Simulation summary

| Compound | Theory | Remark | Result |
|---|---|---|---|
| crystalline MoPt on a-ZrO2, with 2 O/nm² at the interface | r²SCAN | a learned potential made the glass | work function of the separated electrode 5.428 eV; unrelaxed work of separation 3.540 J/m2 |
| CuAl/ZnSe(001) Schottky junction | r²SCAN | - | areal energy density of the interface 0.93 J/m2 |
| tetragonal SrGa4(112)/tetragonal Sr2ZnN2(001) interface | r2SCAN+rVV10 | this method failed a lab check: work of separation | interface separation energy 0.88 J/m2 |
| crystalline Nb3HfC4 on a-Al2O3, with 4.5 O/nm² at the interface | r2SCAN with HSE06 band edges | a learned potential made the glass; doubtful | p-type SBH 4.096 eV |